DFT results

- amorphous InGaZnO4 (a-InGaZnO4), O atom (bonded to 2 In and 2 Zn; 3.76 Å from the defect) at an O vacancy (charge 0; the missing O was bonded to 1 In, 1 Ga and 1 Zn; nearest metals Ga at 1.8 Å, In at 2.1 Å, Zn at 2.4 Å, Ga at 2.8 Å and Ga at 3.2 Å): HSE06 on r2SCAN geometries (remark: such values missed their lab check; a learned potential made the glass; it may ionize in a larger cell) ¹⁷O NMR quadrupolar coupling parameter C_Q -1.86 MHz